* bare Ru(0001) surface relative to amorphous TiO2 with 4.1 OH nm⁻², initial uptake of tricarbonyl(trimethylenemethane)ruthenium after the inhibitor 3-hexyne (100 Pa; a layer with a one-molecule gap in each cell wherever it stays), precursor pressure at the surface 10 Pa: transition-state theory on optB88-vdW//r2SCAN+rVV10 (no better than guessing on published processes) (remark: r2SCAN+rVV10 missed its lab check on sticking probabilities; first steps on ideal surfaces, not a film's selectivity; one patch of a glass that a learned potential made; the limits are for a further step that takes 1 s or no time; this approach missed its lab check on selectivity; uptake on Ru(0001) is rough; uptake on TiO2 is rough) lower limit of log_10[R_uptake(Ru(0001))/R_uptake(TiO2)] at 350 °C -5.7, upper bound of log_10(r_Ru(0001)/r_TiO2), r = uptake rate, at 350 °C -3.7